We ran DFT-r2SCAN on ZrTi2Ga2 (P4/mbm) and found that its largest spin moment within a sphere is 0.75 μB.

When NaFePO4 (Pnma) is calculated with r2SCAN+U, the largest spin moment within a sphere is 3.48 μB and the best other order less best altermagnet is -2.2 meV per magnetic atom.

We ran DFT-r2SCAN on Sr8Fe3N8 (C2/m) and found that its largest spin moment within a sphere is 2.56 μB.

We ran DFT-r2SCAN on Gd3Co (Pnma) and found that its largest spin moment within a sphere is 7.27 μB and its best other order less best altermagnet is -23 meV per magnetic atom.